Simulation summary

a bilayer of WSSe (Se-W-S from the bottom) on WSSe (S-W-Se from the bottom) in AbA AbA stacking (sites lettered from the bottom, anions in capitals) was studied in r2SCAN+rVV10 (remark: not checked against measurements), where its relative energy with respect to AbA BcB stacking equals 62.36 meV per unit cell and its interlayer spacing d (between the facing atomic planes) equals 3.882 angstrom.